{"formula": "zirconium diboride", "sg": "P6/mmm", "case": "W impurity, element-rich limits at μi = μi(pure element) or where a vacancy formation energy reaches zero, other compounds neglected", "xc": "optB86b-vdW on r2SCAN geometries", "remark": "the same calculation in r2SCAN missed its lab check; may not be converged with the cell's size; this route is in doubt", "equilibrium activation energy of diffusion by Zr vacancies, from its most stable site (Zr-rich) [eV]": 11.46, "equilibrium activation energy of diffusion by Zr vacancies, from its most stable site (B-rich) [eV]": 8.30}